First-principles data

With LDA on r2SCAN geometries, we obtain for the intrinsic I2 fault on the (0001) plane in OZn [P6_3mc] (n = 10×10²⁰ cm⁻³) (remark: not checked against measurements) a planar fault energy of 41.4 mJ/m².

With PBEsol on r2SCAN geometries, we obtain for the (111) extrinsic stacking fault in Au [Fm-3m] (remark: not checked against measurements) a planar fault energy of 33.5 mJ/m².

With HSE06 on r2SCAN geometries, we obtain for the intrinsic stacking fault (ISF) on (111) in AsIn [F-43m] (n = 2×10²⁰ cm⁻³) (remark: not checked against measurements; the cell has little or no gap) a planar fault energy of 28.8 mJ/m².

Calculations on the intrinsic stacking fault (ISF) on (111) in BN [F-43m] (ε∥ = −2% (biaxial, in-plane, tension positive)) with LDA on r2SCAN geometries (remark: not checked against measurements) yield a planar fault energy of 132 mJ/m².